According to r2SCAN+D3(BJ), calcium incorporated on the barium sublattice (Ca_Ba) in KBa2AsBr2 (No. 38) (1-in-8 replacement) (remark: doubtful: it includes the strain energy of another functional's geometry) has a substitutional energy of 0.40 eV. At the DFT (LDA) level, sodium incorporated on the magnesium sublattice (Na_Mg) in CaMg3O8 (No. 148) (1-in-12 replacement) shows a substitutional energy of 3.77 eV.